Computed values

Ag2ThBr6 (P-31m) was studied in DD-RSH-CAM, where its calculated bandgap equals 5.36 eV.
Within LAK, AgCd2BO4 (I-42m) is found to have a calculated minimum vertical band gap of 1.238 eV.
In4Cr (Im-3m, #229) was studied in MACE-MPA-0 (machine-learned potential), where its volume equals 25.2 Å^3/atom.
Within EV93, KGaGe (P63/mmc) is found to have an electron effective mass m* of 0.36 m₀.
Within PBEsol, MnRb2Cl5Br (I4mm, #107) is found to have a wavenumber of the lowest-lying optical phonon at the Brillouin zone centre (negative if imaginary) of 40.92 cm-1.
NbScCa2O6 (Fm-3m, #225) was studied in HSE06, where its ΔH_f equals -3.17 eV/atom.
Within PBEsol, Al2AsSb (P-4m2, #115) (ε_biax = +1.2% in the (001) plane) is found to have a ΔE vs. the undeformed cell of 2.042 meV atom⁻¹ and an average of the two in-plane principal stresses (tension taken as positive) of 1.059 GPa.
ZnSrO2 (R-3m, #166) (ε_biax = +2.4% in the (0001) plane) was studied in PBEsol, where its ΔE vs. the undeformed cell equals 5.038 meV atom⁻¹ and its average of the two in-plane principal stresses (tension taken as positive) equals 2.068 GPa.
Within PBEsol, GaSb4As5 (Cm, #8) (remark: without LO-TO splitting) is found to have an ω_max(Γ) of 265 cm-1.
BaSr (Fd-3m) was studied in PBEsol, where its density of electronic states g(E) within roughly 0.2 eV on either side of the Fermi level equals 1.594 states/eV per atom, its Fermi-surface average of v_F equals 2.220 10⁵ m/s and its orientation-averaged ρλ product equals 23.48 10⁻¹⁶ Ω m².
TiCoAl2 (Cmmm) was studied in r²SCAN, where its volume equals 13.6 Å^3/atom.
Na2SnZrSe3S (Pm) was studied in AM05, where its excess enthalpy over a mechanical mixture of P2/m Na2SnZrSe4 and P2/m Na2SnZrS4 equals 2.111 meV atom⁻¹.